First-principles data

Ir(111) with adsorbed NH and no other surface species or termination layer, undissociated, 0.98 molecules/nm² / RPBE / shortest N_ads–Ir_surf bond distance: 2.02 Å